| crystal | space group | case | method | remark | result |
|---|---|---|---|---|---|
| rhombohedral thallium bismuth telluride (10-10) surface | R-3m | 7.9 Å thick | HSE03 | doubtful: the step to a band edge, which was taken from another method's bands, may not hold here | IP 4.68 eV |
| CdInGaSe4 | I-4 | neutral In-on-Cd antisite, 35-atom cell, from the pure elements | SevenNet-0 (machine-learned potential) | - | defect formation energy -0.03 eV |
| rhombohedral lanthanum indate | R-3c | - | GGA-PBEsol | - | theoretical density 7.186 g cm⁻³; average nearest-neighbor distance 2.184 Å; cell parameter a 5.885 Å; c-axis lattice parameter 13.95 Å; average distance from In to its 6 nearest neighbors 2.150 Å |
| 1T-tantalum disulfide | - | two-dimensional structure, 5 monolayers | PBE+D3(BJ) | - | cleaving energy 0.63 J m-2 |
| trigonal Bi6TeSe5 | P3m1 | P substitutional on Se (PSe) (site 4 of 5), 1 in every 15 substituted | PBE+D3(BJ) | doubtful | M_tot per cell 0.483 μB; largest single-site spin moment (m_max) 0.034 μB |
| NaCdO2 | R-3m | Mn substituting for Cd, 14.3% Mn | GGA-PBEsol | - | average DOS within approximately ±0.4 eV of the Fermi level 0.538 states/eV per atom; spin polarisation in the vicinity of the Fermi level -61.65 %; M_tot per cell 2.002 μB; largest single-site spin moment (m_max) 1.847 μB |
| TiTaO4 | Cmmm | (010) surface, 6.7 Å film | GGA-PBEsol | - | surface energy σ 0.57 J m-2 |
| rhombohedral InAlSb2 | R3m | - | r²SCAN | doubtful: it includes the strain energy of another functional's geometry | E_form -0.23 eV/atom |
| CuPt-ordered Ga2PAs (11-20) surface | - | 5.9 Å thick | WC | - | conduction band minimum below the vacuum level 4.94 eV |
| HgSiN2 | P3m1 | (11-20) surface, 7.8 Å film | DFT-LDA | doubtful: the cells may differ in a second way, such as a distortion that only some of them made, so their differences needn't come from the stated change | IP 5.59 eV |
| VSnS4 | P2/m | sheet, 3 layers | PBE+D3(BJ) | - | calculated bandgap 0.00 eV |
| WGeSi | - | slab model of the (100) surface, ~8 Å thick, outermost Ge replaced by Ta | GGA-PBE | - | average DOS within approximately ±0.2 eV of the Fermi level 0.689 states/eV per atom |